hydroxylated (001) surface of anatase TiO2 with 4.7 terminal OH groups per nm², N atom (in C8H25HfN4; bonded to 2 C and Hf, and to Ti of the surface) of reacted Hf(NMe2)4 (turned into C8H25HfN4 (with H from the slab, on O and Ti)), areal coverage of 0.78 per square nanometer
functional: r2SCAN ΔSCF on r2SCAN+rVV10 geometries
remark: not checked against measurements; the real surface's full reconstruction is left out; other products may be lower
N 1s core-electron binding energy shift (ΔCEBE) relative to N coordinated by 2 C and one Hf in the free TDMAH molecule: 0.20 eV
initial-state component of the N 1s XPS chemical shift with respect to N bonded to 2 C and Hf in gaseous tetrakis(dimethylamido)hafnium: 1.69 eV
electronic relaxation contribution to the nitrogen 1s core-electron binding energy shift relative to N bound to 2 C and Hf in gas-phase Hf[N(CH3)2]4: -1.49 eV

amorphous SiO2 with 4.1 OH per nm², reaction O-H* + MoO2Cl2 → O-MoO2Cl* + HCl at a full inhibitor layer of tris(dimethylamino)(methyl)silane (bound by SiMe(NMe2)3 + H* → SiC5H15N2* + C2H7N; 1.4 per nm²), 1.45 nm² cell
functional: r2SCAN+rVV10
remark: not checked against measurements; one patch of a glass that a learned potential made; the slab has a lower form
transition-state energy referenced to the reactants at infinite separation: 0.01 eV
activation barrier from the adsorbed state: 0.65 eV
ΔE_rxn (separated reactants → adsorbed products): -0.05 eV
reaction energy between isolated reactants and isolated products: 0.02 eV

the aqueous cleavage of the Ge-O bond of GeF3-OSiH3 (a cluster model of SiGe's oxide) by H2O2 (keeping its O-O bond), 3 further explicit waters, etchant at 1 mol/L, associative path
functional: ωB97M-V/C-PCM//B3LYP-D4
remark: this method missed its lab check
Gibbs free energy of the product complex relative to the separated reactants at 25 °C: 17.1 kJ mol⁻¹

In2O3 in the amorphous phase, O atom (bonded to 4 In; 3.66 Å from the defect) at interstitial H (charge -1; as a hydroxyl; nearest metals In at 2.9 Å, In at 2.9 Å, In at 2.9 Å, In at 3.0 Å and In at 3.0 Å)
functional: LAK on r2SCAN geometries
remark: such values missed their lab check; a learned potential made the glass; it may ionize in a larger cell; metals trap two of the electrons, and in HSE06 such forms are almost never as stable as charge +1; includes a lasting rearrangement of the glass
NQCC C_Q for ¹⁷O: -3.15 MHz

Ga2O3 in the amorphous phase, Ga atom (bonded to 5 O; 3.34 Å from the defect) at interstitial H (charge -1; as a hydroxyl; nearest metals Ga at 2.4 Å, Ga at 2.4 Å, Ga at 2.8 Å, Ga at 3.0 Å and Ga at 3.3 Å)
functional: r2SCAN meta-GGA
remark: such values missed their lab check; a learned potential made the glass; metals trap two of the electrons, and in HSE06 such forms are almost never as stable as charge +1; includes a lasting rearrangement of the glass
⁷¹Ga C_Q: -24.3 MHz
quadrupolar asymmetry parameter η_Q: 0.74

clean amorphous InGaZnO4, surface O atom (bonded to Ga, and to C of the adsorbate; 0.3 Å below the adsorbate-free surface's top heavy atom) beside reacted CF2 (split into CF (on Ga and O) and F (on Ga and Zn)), areal coverage of 0.86 per square nanometer
functional: r2SCAN on r2SCAN+rVV10 geometries
remark: one small patch, and a learned potential made the glass; other products may be lower; less sure, as electrons probably drifted into a level that the hole pulls down
Q_Bader of O (final state, incl. core-hole charge): -0.71 e

the gas-phase dissociative electron attachment e⁻ + Ta(CH2Ph)Cl4 → Ta(CH2Ph)Cl3 + Cl⁻
functional: B2GP-PLYP-D3(BJ)//ωB97X-D3(BJ)
remark: not checked against measurements
0 K thermochemical threshold energy: 0.39 eV

elemental silicon-I, vanadium in an interstitial position, defect charge +2, spin magnetic moment 3 μ_B
functional: GGA-PBEsol
V self-force constant (same in all directions): 9.8 eV/Å²

Sb atom adsorbed on divacancy-defective free-standing graphene, TS for passing through the sheet
functional: r2SCAN+rVV10
out-of-plane distance from the center plane of the sheet: 0.00 Å
atoms-in-molecules (AIM) charge on Sb: 1.69 e
μ_Sb (Hirshfeld): 0.00 Bohr magnetons
M_tot: 0 Bohr magnetons
nearest-neighbour Sb–C distance: 2.03 Å
E_def(sheet): 3.58 eV

gas-phase dissociation Ga(SiMe3)Cl2⁻ → GaCl2⁻ + SiMe3
functional: ωB97M-V//ωB97X-D3(BJ)
remark: not checked against measurements
reaction energy for dissociation at 0 K: 1.25 eV

Cl_O in amorphous In-Ga-Zn-O (In:Ga:Zn = 2:3:1), charge +1, as a chloride ion, with Cl bonded to Ga at 2.26 Å, In at 2.49 Å, In at 2.92 Å
functional: r2SCAN meta-GGA
remark: a learned potential made the glass
highest harmonic wavenumber of the defect with the host atoms frozen: 344 cm^-1
Bader charge q_Bader of that Cl: -0.67 e

free pair of neutral ruthenium and lutetium atoms, pair energy minus the sum of the isolated-atom energies, lowest state found
functional: scalar-relativistic ωB97M-V
remark: not checked against measurements
interatomic potential at 0.8 Å: 597.1 eV
interatomic potential at 0.9 Å: 348.6 eV
interatomic potential at 1 Å: 205.5 eV
interatomic potential at 1.1 Å: 122.2 eV
interatomic potential at 1.2 Å: 72.66 eV
interatomic potential at 1.3 Å: 42.46 eV

clean TiN (100) facet, RuO4 adsorbed on a full inhibitor layer of ethanol (bound by EtOH → C2H5O* + ½ H2; 6.7 per nm²), surface cell area 1.78 nm²
functional: transition-state theory on r2SCAN+rVV10
remark: not checked against measurements; its electronic state is in doubt; the adsorbed precursor is ionized, so this holds only at about one per cell; with estimated vibrations
E_a(molecular desorption, 250 °C) in the Arrhenius rate law: 0.98 eV
log10(ν_des / s⁻¹) for desorption of the intact molecule at 250 °C: 15.4
log10 of the molecular desorption rate constant in s⁻¹ at 150 °C: 3.7
log10 of the molecular desorption rate constant in s⁻¹ at 250 °C: 6.0
log10 of the molecular desorption rate constant in s⁻¹ at 350 °C: 7.5

beta-trisilicon tetranitride (space group P63/m, No. 176), Ge–Si complex (Ge_Si–Si_N), charge state +3, Cs symmetry
functional: RPBE at r2SCAN's lattice
shortest Si–N bond length at the defect: 1.671 Å

amorphous 5:1:3 indium-gallium-zinc oxide, O atom (neighbours Ga at 1.83 Å (which has 3 O), Zn at 1.95 Å (4 O), In at 2.16 Å (6 O); 2.6 Å from the defect) at an O vacancy (charge +1; the missing O was bonded to 1 In, 1 Ga and 1 Zn; nearest metals Ga at 1.6 Å, Zn at 1.7 Å, In at 2.3 Å, Zn at 3.4 Å and In at 3.5 Å)
functional: HSE06 on r2SCAN geometries
remark: a learned potential made the glass; it may ionize in a larger cell; this form is never the stable one in HSE06
s-channel spin population in the atom's projector augmented-wave sphere: 0.006 electrons
p component of the local spin magnetization in the PAW sphere: 0.050 electrons

tetragonal rutile tin(IV) oxide, H in an interstitial position, charge state +1
functional: r2SCAN meta-GGA
remark: such values missed their lab check, which had only other elements
initial-state Sn 3d core-level binding energy shift relative to the pristine crystal for an atom 2.4 Å from the defect center: 0.56 eV
average change in tin 3d binding energy from its perfect-crystal value for 2 atoms 2.6 Å from the defect center (initial-state approximation): 0.63 eV
initial-state Sn 3d core-level binding energy shift relative to the pristine crystal for an atom 2.7 Å from the defect center: 0.37 eV
average change in tin 3d binding energy from its perfect-crystal value for 2 atoms 3.3 Å from the defect center (initial-state approximation): 0.31 eV

aqueous conversion of [Ti(C4H4O6)(OH)2(H2O)2] (distorted octahedral, singlet, ligand bound by 1 alcohol O and 1 carboxyl O, protonated at alcohol O and carboxyl O) to [Ti(C4H3O6)(OH)(H2O)2] (octahedral, singlet, ligand bound by 1 alcohol O and 2 carboxyl O, protonated at alcohol O), balanced by liquid water; ligand, in any protonation state: L-tartrate
functional: LC-ωPBE-D3(BJ)/SMD//B3LYP-D4 with no outer waters
remark: not checked against measurements
standard-state Gibbs free energy change (25 °C): 0.3 kJ mol⁻¹

gas-phase dissociative ionization e⁻ + InMe3(NCMe) → InMe3 + MeCN⁺ + 2 e⁻, NCMe: acetonitrile
functional: PBE0-D3(BJ)//ωB97X-D3(BJ)
remark: not checked against measurements
0 K thermochemical threshold energy: 12.22 eV

complex of Ta_W and a nearby H adatom in unsupported monolayer 2H-WS2
functional: r2SCAN+rVV10
remark: the same atoms are lower as another defect; a lower bound, as the guest's own compounds aren't counted; not checked against measurements
defect formation energy (DFE) for charge state 0 (W-rich, Ta source: bcc Ta, H source: H2 gas): -0.27 eV
defect formation energy (DFE) for charge state 0 (S-rich, Ta source: bcc Ta, H source: H2 gas): -2.82 eV

CH2CH on a ScSi(010) surface terminated by both Sc and Si atoms (indexed with c < a < b)
functional: rev-vdW-DF2
d(C_ads–Sc_surf), shortest: 2.32 Å
maximum C-H bond length within the adsorbate: 1.11 Å
intra-adsorbate C–C bond length: 1.36 Å

amorphous silicon oxycarbide with 9% C and no H (modelled as Si42C10O64), one CO2 molecule
functional: PBE0-D3(BJ) on r2SCAN+rVV10 geometries
remark: not checked against measurements; the glass is a bond-switching model; for the intact gas, which may also react with the glass; in some cells one of the path's saddles is unconfirmed, so the barrier may be too low
energy barrier for permeation from the gas phase to the highest saddle point on the most favourable path through the glass, median across 5 simulation cells: 0.43 eV
diffusion energy barrier ΔE_diff (top of the easiest pathway through the glass, with the lowest-energy site as zero), median value for 5 cells: 0.90 eV

CdAu3 (space group Pm-3m, No. 221)
functional: GGA-PBEsol
unit-cell edge length a: 4.120 Å

oxygen interstitial defect in amorphous In-Ga-Zn oxide of metal composition In:Ga:Zn = 1:1:2, peroxo site, q = 0 geometry: d(O–Ga) = 1.89 and 1.97 Å, d(O′–Zn) = 2.10 Å, d(O′–In) = 2.14 Å
functional: HSE06 (relaxed in HSE06)
remark: a learned potential made the glass; not checked against measurements, and a related check on crystals missed; one site in one model; includes a lasting rearrangement of the glass
(-/2-) level's depth below the conduction band minimum: 1.45 eV
(0/2-) level relative to the valence band maximum: 1.52 eV
(-/2-) level relative to the valence band maximum: 1.18 eV

one Fe atom on free-standing graphene with a divacancy
functional: r2SCAN+rVV10
remark: not checked against measurements; may not be converged; leaving the opening costs more
barrier to cross the sheet from its landing position: 0.17 eV